Relaxed structures from a DFT study of these cases:
- the Σ3 (111)[1-10] symmetric tilt grain boundary in CsCl-type RhAl; pulled along its normal at 0 K with the lateral lattice held, 28-site bicrystal 4.2 Å across at its narrowest with boundaries 12 Å apart
- a perfect crystal of CsCl-type RhAl; pulled normal to (111) at 0 K with the lateral lattice held and no shear, in its smallest cell

They can include metastable forms, forms that only their symmetry keeps from distorting, and reference structures, such as a clean host or a free molecule. Many lattices were held, and may come from another functional. Learned potentials proposed many of the starting structures, and made any amorphous part.

A periodic cell (1 Al and 1 Rh atoms), relaxed in PBEsol with the lattice held, which leaves a tensile stress of 30.4 GPa along z:
2
Lattice="0 -2.4273 2.1927 2.1021 1.2137 2.1927 -2.1021 1.2137 2.1927" pbc="T T T"
Rh 0 0 0
Al 0 0 3.289

A periodic cell (1 Al and 1 Rh atoms), relaxed in RPBE with the lattice held, which leaves a tensile stress of 0.2 GPa along z:
2
Lattice="0 -2.4655 1.7434 2.1352 1.2328 1.7434 -2.1352 1.2328 1.7434" pbc="T T T"
Rh 0 0 0
Al 0 0 2.615

A periodic cell (1 Al and 1 Rh atoms), relaxed in RPBE with the lattice held, which leaves a tensile stress of 8.5 GPa along z:
2
Lattice="0 -2.4655 1.7957 2.1352 1.2328 1.7957 -2.1352 1.2328 1.7957" pbc="T T T"
Rh 0 0 0
Al 0 0 2.694

A periodic cell (1 Al and 1 Rh atoms), relaxed in RPBE with the lattice held, which leaves a tensile stress of 14.6 GPa along z:
2
Lattice="0 -2.4655 1.848 2.1352 1.2328 1.848 -2.1352 1.2328 1.848" pbc="T T T"
Rh 0 0 0
Al 0 0 2.772

A periodic cell (1 Al and 1 Rh atoms), relaxed in RPBE with the lattice held, which leaves a tensile stress of 18.7 GPa along z:
2
Lattice="0 -2.4655 1.9003 2.1352 1.2328 1.9003 -2.1352 1.2328 1.9003" pbc="T T T"
Rh 0 0 0
Al 0 0 2.85

A periodic cell (1 Al and 1 Rh atoms), relaxed in RPBE with the lattice held, which leaves a tensile stress of 21.5 GPa along z:
2
Lattice="0 -2.4655 1.9526 2.1352 1.2328 1.9526 -2.1352 1.2328 1.9526" pbc="T T T"
Rh 0 0 0
Al 0 0 2.929

A periodic cell (1 Al and 1 Rh atoms), relaxed in RPBE with the lattice held, which leaves a tensile stress of 23.3 GPa along z:
2
Lattice="0 -2.4655 2.0049 2.1352 1.2328 2.0049 -2.1352 1.2328 2.0049" pbc="T T T"
Rh 0 0 0
Al 0 0 3.007

A periodic cell (1 Al and 1 Rh atoms), relaxed in RPBE with the lattice held, which leaves a tensile stress of 24.6 GPa along z:
2
Lattice="0 -2.4655 2.0572 2.1352 1.2328 2.0572 -2.1352 1.2328 2.0572" pbc="T T T"
Rh 0 0 0
Al 0 0 3.086

A periodic cell (1 Al and 1 Rh atoms), relaxed in RPBE with the lattice held, which leaves a tensile stress of 25.3 GPa along z:
2
Lattice="0 -2.4655 2.1095 2.1352 1.2328 2.1095 -2.1352 1.2328 2.1095" pbc="T T T"
Rh 0 0 0
Al 0 0 3.164

A periodic cell (1 Al and 1 Rh atoms), relaxed in RPBE with the lattice held, which leaves a tensile stress of 25.6 GPa along z:
2
Lattice="0 -2.4655 2.1618 2.1352 1.2328 2.1618 -2.1352 1.2328 2.1618" pbc="T T T"
Rh 0 0 0
Al 0 0 3.243

A periodic cell (1 Al and 1 Rh atoms), relaxed in RPBE with the lattice held, which leaves a tensile stress of 25.4 GPa along z:
2
Lattice="0 -2.4655 2.2664 2.1352 1.2328 2.2664 -2.1352 1.2328 2.2664" pbc="T T T"
Rh 0 0 0
Al 0 0 3.4

A periodic cell (1 Al and 1 Rh atoms), relaxed in RPBE with the lattice held, which leaves a tensile stress of 25.2 GPa along z:
2
Lattice="0 -2.4655 2.3187 2.1352 1.2328 2.3187 -2.1352 1.2328 2.3187" pbc="T T T"
Rh 0 0 0
Al 0 0 3.478

A periodic cell (1 Al and 1 Rh atoms), relaxed in RPBE with the lattice held, which leaves a tensile stress of 24.9 GPa along z:
2
Lattice="0 -2.4655 2.371 2.1352 1.2328 2.371 -2.1352 1.2328 2.371" pbc="T T T"
Rh 0 0 0
Al 0 0 3.557

A periodic cell (1 Al and 1 Rh atoms), relaxed in RPBE with the lattice held, which leaves a tensile stress of 25.6 GPa along z:
2
Lattice="0 -2.4655 2.2272 2.1352 1.2328 2.2272 -2.1352 1.2328 2.2272" pbc="T T T"
Rh 0 0 0
Al 0 0 3.341
